Computed values

We ran HSE06 hybrid DFT on Li2MnP2Zn (space group P4/nmm, tetragonal) and found that its computed energy gap is 1.52 eV.

We ran HSE06 hybrid DFT on Li5CuO3 (space group Cmme) and found that its computed energy gap is 3.02 eV.

We ran r2SCANh on AlAsTeZn (space group Cm, monoclinic) and found that its computed energy gap is 2.33 eV.

We ran HSE06 hybrid DFT on BLi5O4 (space group Pmmn, orthorhombic) and found that its computed energy gap is 7.37 eV.

When Na3WO4Cl (space group P4/nmm) is calculated with HSE06 hybrid DFT, the computed energy gap is 6.27 eV.

We ran r2SCAN+rVV10 on Al2Pb2Sb2Te3 (space group R-3m, rhombohedral) and found that its computed energy gap is 0.49 eV.

We ran r2SCAN meta-GGA on Ti4AlAs (space group I422) and found that its computed energy gap is 0.00 eV.

We ran HSE06 with spin-orbit coupling on Ba2N2Zn (space group I4/mmm, tetragonal) and found that its computed energy gap is 1.21 eV.

We ran r2SCAN+U on CaSnF6 (space group R-3) and found that its computed energy gap is 6.70 eV.

When Li3Be2O2F3 (space group P-3m1) is calculated with HSE06 hybrid DFT, the computed energy gap is 9.47 eV.

We ran r2SCAN meta-GGA on LaYNi2C4 (space group Amm2) and found that its computed energy gap is 0.00 eV.

When YHfO3F (space group Fd-3m) is calculated with r2SCANh, the computed energy gap is 5.66 eV.

We ran r2SCAN+rVV10 on MoTe2 (space group R-3m, rhombohedral) and found that its computed energy gap is 0.93 eV. Experiment gives MoTe2 (2H, P63/mmc) a band gap of 1.0 eV (indirect, bulk).

We ran r2SCAN meta-GGA on c-Na3PSe4 and found that its computed energy gap is 1.54 eV.

When C4NiSc3 (space group Immm, orthorhombic) is calculated with DFT (PBE), the computed energy gap is 0.00 eV. In the lab, it shows a band gap of 0 eV (a metal, no gap).

When Au20Te3S7 (space group P1) is calculated with HSEsol, the computed energy gap is 2.53 eV.

When CuF6Fe (space group R-3, rhombohedral) is calculated with HSE06 hybrid DFT, the computed energy gap is 3.00 eV.

When F6MgRb2 (space group P2/m, monoclinic) is calculated with PBE0, the computed energy gap is 4.99 eV.

When Fe2SeS3 (space group Pm) is calculated with HSE06 hybrid DFT, the computed energy gap is 1.89 eV.

We ran r2SCAN meta-GGA on Ir3N2Si3Ta10 (space group P-62m, hexagonal) and found that its computed energy gap is 0.00 eV.

When Mg4S5Zn (space group R-3m, rhombohedral) is calculated with r2SCAN+rVV10, the computed energy gap is 2.37 eV.

When Rb3Yb2H7 (space group I4/mmm) is calculated with DFT (PBE), the computed energy gap is 0.09 eV.

We ran HSE06 hybrid DFT on scheelite-type NaO4Re and found that its computed energy gap is 4.98 eV.

We ran PBE0 on BaF8Lu2 (space group C2, monoclinic) and found that its computed energy gap is 9.64 eV.